According to DD-PBE0 on HSE06 geometries, N_{O}-Ga_{Mg} in B1 magnesium oxide (charge +1, spin 1/2, about C2v symmetry, nucleus: Mg with 5 O at 2.08 to 2.11 Å and 1 N at 2.22 Å, 2.22 Å from the atom with the most spin) (remark: the isotropic part lacks core polarization) has an isotropic part of the ²⁵Mg hyperfine tensor of 2.10 MHz and a b(²⁵Mg) = (A∥ − a)/2 of -0.19 MHz.